Task: estimate the r2SCAN ΔSCF on r2SCAN+rVV10 geometries result for an O atom (in O4Ru; bonded to Ru; accepting an H bond from O; one of 2 alike) of reacted RuO4 (turned into CH3O4Ru (with CH3 from the slab, on Si)) on α-cristobalite SiO$_2$(101) surface with 2.4 OSi(CH3)3 and 2.4 OH groups per nm² (adsorption density 0.61 nm⁻²) (remark: its lab check passed, but had no case like this; one of several forms of this termination; other products may be lower).
Answer: O 1s initial-state shift vs. the substrate line 1.63 eV